First-principles data

r2SCAN meta-GGA run on rhombohedral lanthanum titanium oxide LaTiO3 (R-3c), F-on-O substitution, 1 of 18 replaced finished: length of lattice vector a = 5.606 Å, c-axis length = 13.68 Å, average nearest-neighbor distance at the 2-coordinate dopant site = 2.163 Å, volumetric strain based on volume per atom = 1.235 %
r2SCAN meta-GGA run on orthorhombic Ag3PSe4 (Pmn21), Si-on-P substitution, 1 of 4 replaced finished: length of lattice vector a = 7.945 Å, unit-cell edge length b = 7.356 Å, c-axis length = 6.663 Å, average nearest-neighbor distance at the 4-coordinate dopant site = 2.280 Å, volumetric strain based on volume per atom = -0.140 %
r2SCAN meta-GGA run on CaIrGa4 (Pmma), Ge substituting for Ga (next to 2 Ca, 8 Ga and 2 Ir), 1 in 16 finished: length of lattice vector a = 7.875 Å, unit-cell edge length b = 4.031 Å, c-axis length = 6.903 Å, average nearest-neighbor distance at the 12-coordinate dopant site = 2.931 Å, volumetric strain based on volume per atom = 0.029 %
HSE06 hybrid DFT run on cubic potassium chromium hydride K3CrH6 (Fm-3m) finished: length of lattice vector a = 8.513 Å, mass density = 1.887 g/cc, nearest-neighbor distance averaged over all atoms = 2.076 Å, minimum distance between any two atoms = 1.739 Å
HSE06 hybrid DFT run on cotunnite HfO2 (Pnma), Se-on-O substitution (3-fold site), 1 of 16 replaced finished: length of lattice vector a = 5.787 Å, unit-cell edge length b = 3.392 Å, c-axis length = 6.474 Å, average nearest-neighbor distance at the 3-coordinate dopant site = 2.538 Å, volumetric strain based on volume per atom = 7.023 %
r2SCAN meta-GGA run on HgP2 (P43212), Pb substituting for P (next to 2 P), 1 in 32 finished: length of lattice vector a = 5.316 Å, c-axis length = 19.88 Å, average nearest-neighbor distance at the 2-coordinate dopant site = 2.634 Å, volumetric strain based on volume per atom = 1.573 %
rVV10 run on monoclinic ordered Zr0.5Ti0.5Se2 (P2/m), Er-on-Zr substitution, 1 of 4 replaced finished: length of lattice vector a = 6.035 Å, unit-cell edge length b = 3.738 Å, c-axis length = 6.505 Å, average nearest-neighbor distance at the 6-coordinate dopant site = 2.808 Å, volumetric strain based on volume per atom = 0.896 %
r2SCAN meta-GGA run on TaP (I41md), Mn substituting for Ta, 25% Mn finished: length of lattice vector a = 3.293 Å, c-axis length = 11.44 Å, average nearest-neighbor distance at the 6-coordinate dopant site = 2.509 Å, volumetric strain based on volume per atom = -1.478 %
r2SCAN meta-GGA run on tetragonal ordered LaNiGe0.5Si0.5 (P4mm), Ga-on-Si substitution, 1 of 4 replaced finished: length of lattice vector a = 4.221 Å, c-axis length = 6.977 Å, average nearest-neighbor distance at the 4-coordinate dopant site = 2.495 Å, volumetric strain based on volume per atom = 0.832 %
r2SCAN meta-GGA run on tetragonal WPt6In intermetallic (P4/mmm), Cd-on-In substitution, 1 of 4 replaced finished: length of lattice vector a = 3.966 Å, c-axis length = 8.004 Å, average nearest-neighbor distance at the 12-coordinate dopant site = 2.872 Å, volumetric strain based on volume per atom = -0.150 %
r2SCAN meta-GGA run on hexagonal ordered TaAs0.4P0.6 (P-6m2) finished: length of lattice vector a = 3.351 Å, c-axis length = 16.86 Å
r2SCAN meta-GGA run on monoclinic yttrium rhodium silicide Y2RhSi2 (C2/m) finished: length of lattice vector a = 10.57 Å, unit-cell edge length b = 4.209 Å, c-axis length = 10.07 Å